{"compound": "rock salt GaP", "space_group": "Fm-3m", "method": "revPBE", "remark": "doubtful: it includes the strain energy of another functional's geometry", "relative energy vs. the sphalerite-type polymorph [meV/atom]": 433.2}
{"compound": "BP", "space_group": "P6_3/mmc", "method": "LDA", "remark": "doubtful: it includes the strain energy of another functional's geometry", "relative energy vs. the sphalerite-type polymorph [meV/atom]": 478.7}